crystal & space group & expt. & theory & formation energy [eV per atom] \\
\hline
BaCaCuGe3 & Fmmm & - & DFT-r2SCAN & -0.6 \\
Sr2OsO5 & Pnma & - & DFT-r2SCAN & -2.3 \\
rhombohedral GeI2 & R-3m & GeI2 (P-3m1): formation enthalpy -88.002 kJ/mol (298 K) & r2SCAN+rVV10 & -0.3 \\
La2Rh2GeSi & P4mm & - & DFT-r2SCAN & -1.0 \\
Hf4CoN2 & Cmcm & - & DFT-r2SCAN & -1.3 \\
SrRhAs & I41md & - & DFT-r2SCAN & -1.0 \\
rhombohedral samarium dysprosium oxide (Sm3DyO6) & R-3 & - & DFT-r2SCAN & -3.8 \\
orthorhombic potassium beryllium manganese telluride (KBeMnTe3) & Cmcm & - & r2SCAN+rVV10 & -0.7 \\
InTa4Te4Se4 & F-43m & - & r2SCAN+rVV10 & -0.6 \\
rhombohedral intermetallic Pt2Ag3 & R-3m & - & DFT-r2SCAN & -0.1 \\
tetragonal rubidium cobalt chloride (Rb3CoCl5) & I4/mcm & - & r2SCAN+U+rVV10 & -1.9 \\
orthorhombic intermetallic Cu2Ag3Au2 & Cmmm & - & DFT-r2SCAN & 0.0 \\